First-principles data

ScPt6Sn (space group P4/mmm); DFT (r2SCAN); incompressibility 219 GPa
Cu3PS4 (space group Pmn21); DFT (r2SCAN); incompressibility 88 GPa
Y₃InS₆ (yttrium indium sulfide) (space group #58); DFT (r2SCAN); incompressibility 85 GPa
Rb₄MgBr₆ (rubidium magnesium bromide) (space group #167); r2SCAN+rVV10; incompressibility 17 GPa